Simulation summary

Cu₂HgSiTeS₃ [Cm], Mg_Cu defect; r2SCAN with HSE06 band edges; donor level (1+/0) above Ev: 1.20 eV; donor ionization energy (1+/0): 0.01 eV